r²SCAN gives Be in the symmetric tilt Σ3(111)/[11̄0] GB of fcc Cu (on an Cu site in the boundary plane, one solute per 0.66 nm²) (remark: this method missed its lab check) a dopant or impurity segregation energy, bulk Cu substitutional site as zero (negative if trapped) of -0.01 eV.
ωB97M-V/C-PCM//B3LYP-D4 predicts that the aqueous cleavage of the Si-Si bond of SiH3-SiH3 (a cluster model of silicon) by F⁻ (2 further explicit waters, etchant at 1 mol/L, associative path) (remark: this method missed its lab check; rough, as its top isn't a saddle) has a ΔG‡ at 25 °C (maximum rise in G from the reactants or any prior minimum) of 68.0 kJ mol⁻¹ and a per-bond log10 TST rate (rate in s⁻¹) for 1 M etchant at T = 25 °C of 0.9.
r²SCAN with HSE06 band edges predicts that titanium in an interstitial position (Tiᵢ) in rutile germanium dioxide (P4₂/mnm) (remark: a lower state may be missing; less sure for a partly filled d or f shell; an unsure finite-size correction; the host's gap may be too narrow) has a transition level (4+/2+) above E_v of 2.28 eV and a transition level (4+/2+) below E_c of 1.48 eV.
HSE gives a pair made of a boron-for-silicon substitution and a magnesium-for-silicon substitution (BSi–MgSi) in alpha-quartz silica (P3₂21) (ground-state configuration in each charge state) (remark: not checked against measurements) a double acceptor level (-/2-) above E_v of 3.46 eV.
rev-vdW-DF2 gives the band of the Ga-O stretch of OH bonded to Ga (the higher in wavenumber of 2 such; one mode per cell) at the reacting site before the step O-HfCl3* + H2O → O-HfCl2(OH)* + HCl (earlier: HfCl4 binds at O-H and loses Cl as HCl) on amorphous InGaZnO₄ surface carrying 6.9 × 10¹⁴ OH/cm² (1.2 nm² per periodic cell) (remark: one small patch, and a learned potential made the glass; other bonds also changed, which the equation doesn't show) a bond length averaged over the stretching bonds of 1.805 angstrom.
r²SCAN on r²SCAN+rVV10 geometries gives a Cl atom (in ClOS; bonded to S) of reacted SOCl2 (split into ClOS (on Si) and Cl (on Si)) on Si(111), with one H on each top Si atom (coverage 0.87 per nm²) (remark: other products may be lower) a ground-state Bader charge of Cl of -0.26 e.
r²SCAN gives aluminum arsenide (AlAs) (F4̄3m) (pure shear stress on the (110) plane in the [001] direction) a modulus of rigidity at low strain of 58 GPa.
DD-PBE0 on HSE06 geometries predicts that a pair made of a hafnium-for-lanthanum substitution and a vacancy on the oxygen sublattice (HfLa–VO) in A-lanthanum oxide (charge -2, spin 3/2, on the O site with 4 La at a mean 2.39 Å, about C3v symmetry, nucleus: La with 6 O at 2.39 to 2.97 Å, with the most spin, mean of 3 alike) (remark: the ground state is unsure) has a spin density integrated over the atom's Voronoi cell of 0.467 electrons.
G0W0@ωB97X-D3(BJ)//ωB97X-D3(BJ) predicts that gaseous Te(SiH3)2 (name: bis(silyl)tellurium) has an ionization energy of occupied level 1, counted from the highest, degenerate levels grouped of 8.5 eV.
HSE06+D3(BJ)//r²SCAN+rVV10 gives a supported Nb_2 cluster on bare GaAs(110) (most stable cluster geometry obtained, surface reaction not included) (remark: the same calculation in r2SCAN+rVV10 missed its lab check; an atom lies within the surface; rests on an intact structure that is metastable against reacting with the surface) a binding energy per atom relative to isolated adatoms (positive = bound) of 0.44 eV, a ΔE for detaching one adatom to infinite separation on the surface of 0.88 eV and an energy released per atom on forming the adsorbed cluster from free gas-phase atoms (positive if exothermic) of 4.87 eV.
LAK on r²SCAN geometries gives an O atom (bonded to 2 In and 2 Ga; 2.51 Å from the defect) at an O vacancy (charge +2; the missing O was bonded to 1 In and 2 Ga; nearest metals Ga at 2.1 Å, Ga at 2.2 Å, In at 2.9 Å, In at 3.3 Å and Ga at 3.4 Å) in a-In-Ga-O (cation ratio In:Ga = 1:2) (remark: such values missed their lab check; a learned potential made the glass) a nuclear quadrupole coupling constant C_Q of ¹⁷O of 1.59 MHz.
DD-RSH-CAM predicts that potassium in an interstitial position (Kᵢ) in zinc telluride (ZnTe) has a d_min(K–Zn), q = +1 of 2.87 angstrom.
rev-vdW-DF2 predicts that the reaction Cu(hfac)(cod)(g) + 3 [Al(CH3)2Cl]2(g) → CuAl2(s) + Al(hfac)(CH3)2(g) + 3 Al(CH3)Cl2(g) + cod(g) + 7/3 CH3CCH(g) + 35/6 H2(g) (cod: 1,5-cyclooctadiene, hfac: hexafluoroacetylacetonate) (remark: this method missed its lab check, putting depositions too far uphill) has a reaction energy (electronic) of 8.56 eV, a thermodynamic driving force as ΔG of reaction at 200 °C, each gas at 1 bar of 1.57 eV, a thermodynamic driving force as ΔG of reaction at 300 °C, each gas at 1 bar of 0.37 eV and a thermodynamic driving force as ΔG of reaction at 400 °C, each gas at 1 bar of -0.83 eV.
rev-vdW-DF2 on r²SCAN+rVV10 geometries predicts that the reaction Se-Se + CH3OH → Se-OCH3 + H-Se of one molecule with one Se-Se bond in a-GeSe₂ (representative site, Se–Se bond 2.34 Å, attacked Se bound to 1 Se and 1 Ge, leaving Se bound to 1 Se and 1 Ge at 98° to the bond) (remark: barely checked against measurements; a learned potential made the glass; other bonds change too; probably about 0.2 eV too low, to judge by coupled cluster on molecules) has a barrier height from the molecule's lowest-energy configuration adjacent to the bond of 2.12 eV.
r²SCAN gives Ti substitution for Hf at the (011) twin boundary in m-HfO₂ (Hf-site substitutional, d = 0.4 Å from the boundary plane, q = 0, 1 solute per 1.13 nm² of boundary area) (remark: not checked against measurements) a segregation energy relative to a substitutional site in bulk HfO₂ (negative = favorable segregation) of -0.34 eV.
B2GP-PLYP-D3(BJ)//ωB97X-D3(BJ) gives the gas-phase dissociation CoCp(CO)(NMe3) → CoCp(NMe3) + CO (remark: not checked against measurements; a ground state's spin is unsure; spin-contaminated) a bond dissociation energy at 0 K of 0.56 eV.
r²SCAN predicts that an O atom (neighbours Ga at 1.87 Å (which has 3 O), Zn at 1.91 Å (4 O), Zn at 1.96 Å (4 O); 2.74 Å from the defect) at an O vacancy holding one H (charge -1; as H on metal; the missing O was bonded to 2 Ga and 1 Zn; nearest metals Zn at 1.7 Å, Ga at 1.7 Å, Ga at 2.1 Å, Zn at 3.4 Å and Ga at 3.5 Å) in a-Ga-Zn-O (cation ratio Ga:Zn = 1:1) (remark: such values missed their lab check; a learned potential made the glass; metals trap two of the electrons) has a nuclear quadrupole coupling constant C_Q of ¹⁷O of 4.86 MHz and a quadrupolar asymmetry parameter η_Q of 0.40.
r²SCAN + one-dimensional multiphonon theory with HSE06 coupling gives interstitial oxygen (Oᵢ) in bixbyite yttrium oxide (total magnetic moment 1 μB for q = -1 and 0 μB for q = -2) (remark: one charge is never the lowest (negative U); the host also self-traps holes; from an extrapolated curve; near or past the s-wave limit, so it only shows fast capture; depends on where the coupling is taken; such values missed their lab check badly, and real capture can be far faster) a direct multiphonon hole capture cross-section at 300 K, charge state -2 of 6.7e-13 cm².
harmonic transition-state theory on optB88-vdW//rev-vdW-DF2 predicts that the reaction Rh(EtCp)(chd)* → Rh(EtCp)* + chd* on Rh(211) precovered with 7.9 O per nm² (1.78 nm² cell, chd: 1,3-cyclohexadiene) (remark: the same calculation in rev-vdW-DF2 missed its lab check on clean surfaces' barriers; the layer rearranges into a higher form than its reference, and a lower one may exist; may be too fast, as any rise to the separated fragments isn't counted) has a base-10 logarithm of the reaction probability per incident gas molecule at 300 °C, if not blocked by the layer of 0.0.
harmonic transition-state theory on r²SCAN+rVV10//rev-vdW-DF2 predicts that the reaction Ni(iPr-amd)2* + H* → Ni(iPr-amd)* + HiPr-amd* on Al-terminated NiAl(100) (HiPr-amd: N,N'-diisopropylacetamidine, iPr-amd: N,N'-diisopropylacetamidinate) (remark: the same calculation in rev-vdW-DF2 missed its lab check on barriers; the path may rise further; only an estimate, as no saddle converged) has a log10 k_b (s⁻¹ per site, unit coverages) at 300 °C of -32.5.
r²SCAN-D4//ωB97X-D3(BJ) gives the reaction of Co(tmeda)Cl₂ with NH₂ in the gas phase to form Co(CH₃N(CH₂)CH₂CH₂N(CH₃)CH₃)Cl₂ + NH₃ (tmeda: tetramethylethylenediamine) (remark: the same calculation in ωB97M-V missed its lab check on activation energies) a ΔH‡(298 K) relative to separated reactants on the triplet surface of 0.8 kJ mol⁻¹.
HSE gives a lead-for-zinc substitution (PbZn) in sphalerite (zinc sulfide) (ground-state configuration in each charge state) (remark: not checked against measurements) a ΔE_f (q = +1, E_F = E_VBM) at a hydrostatic volume change ΔV/V_0 = -1.5% of 158 meV, a ΔE_f (q = +1, E_F = E_VBM) at a hydrostatic volume change ΔV/V_0 = +1.5% of -152 meV, a formation energy at -2% (001) biaxial strain relative to the unstrained crystal, charge state +1, Fermi level at the valence band maximum of 223 meV, a formation energy at +2% (001) biaxial strain relative to the unstrained crystal, charge state +1, Fermi level at the valence band maximum of -79 meV, a formation energy change ΔE_form at the VBM for defect charge +1 (uniaxial stress ∥ [110], -1% strain) of 84 meV and a formation energy change ΔE_form at the VBM for defect charge +1 (uniaxial stress ∥ [110], +1% strain) of -20 meV.
RPBE//rev-vdW-DF2 gives atomic Co adsorbed on Al/Co-terminated CoAl(110) precovered with 2.2 I per nm² (slab cell with a surface area of 0.91 nm²) (remark: the same calculation in rev-vdW-DF2 missed its lab check on clean surfaces) an E_form relative to bulk Co of 0.79 eV.
r²SCAN with a full core hole gives an O atom (neighbours Ga at 1.91 Å (which has 4 O), In at 2.16 Å (6 O), In at 2.19 Å (6 O), In at 2.30 Å (6 O)) in amorphous In-Ga-Zn-O (In:Ga:Zn = 2:1:3) (quenched, defect-free, sample ID 6, 1 eV broadening applied, energy calibrant: measured ZnO peak) (remark: such values missed their lab check; a learned potential made the glass) an O K-edge absorption onset at a cross section of 0.25 Mb of 531.90 eV, a centre of gravity of the oxygen K-edge X-ray absorption spectrum over 528–548 eV of 538.56 eV, an O K-edge XAS peak position (1st of 2 peaks) of 533.5 eV and an O K-edge absorption peak energy (2nd of 2 peaks) of 538.1 eV.